r²SCAN run on NbC (Fm-3m, No. 225), Cl interstitial migration, at the rate-limiting saddle point for three-dimensional migration, Cl adjacent to 4 C and 3 Nb, while at equilibrium Cl replaces one C and pushes it off its site finished: net Bader charge of chlorine = -0.57 e, Bader atomic volume of chlorine = 11.5 Å^3